Simulation summary

We ran B3LYP on CaGaAlS4 [Cmcm] and found that its calculated Eg^dir is 3.212 eV.